Q: What does r²SCAN give for an O atom (bonded to 3 In; 3.42 Å from the defect) at an O vacancy (charge 0; the missing O was bonded to 2 In and 1 Ga; nearest metals In at 1.7 Å, In at 1.8 Å, Ga at 2.2 Å, Ga at 2.9 Å and In at 3.4 Å) in low-density non-crystalline InGaZnO4 (mass density 5.24 g/cm³) (remark: such values missed their lab check; a learned potential made the glass)?
A: The ¹⁷O NMR quadrupolar coupling parameter C_Q is 5.68 MHz and the electric field gradient asymmetry parameter is 0.74.